Computed values

When monoclinic Ru2TiO7 (space group C2/c, No. 15) is calculated with r2SCAN+rVV10, the largest atomic moment is 1.02 μB, the magnetisation is 0.00 T and the lead of parallel spins over the best other order is -153 meV per magnetic atom. We ran DFT (r2SCAN) on hexagonal Sc9B (space group P-6m2, No. 187) and found that its density is 3.06 g/cm³, its energy above competing phases is 9 meV/atom, its cohesive energy is 4.37 eV/atom and its states at Fermi level is 0.75 per eV per atom.